Simulation summary

CaTi$_2$O$_5$ (Pmmn, orthorhombic), at a pressure of 5 GPa
functional: DFT (PBE)
remark: doubtful
harmonic mean of the directional hole effective masses: 2.377 mₑ

LiBO2 (P21/c), at 6 GPa
functional: GLLB-SC
remark: doubtful
harmonic mean of the directional hole effective masses: 3.180 mₑ

Na$_2$Bi$_2$O$_3$Se (Imm2, orthorhombic)
functional: DFT (PBE)
harmonic mean of the directional hole effective masses: 1.026 mₑ

GaSc$_3$O$_6$ (R3, rhombohedral), under biaxial strain of +2% in the (0001) plane
functional: rev-vdW-DF2
harmonic mean of the directional hole effective masses: 1.176 mₑ